Computed values

According to HISS, substitutional Ti on an In site near the amorphous HfO2/amorphous In2O3 interface (depth in a-In2O3 = 3.0 Å, relative to interface 1) (remark: one site in one model; a metastable level in HSE06; the glass itself may hold the carrier; the same calculation in HSE06 missed its lab check) has a thermodynamic transition level ε(+3/+2) relative to the valence band maximum of amorphous In2O3 of 2.51 eV.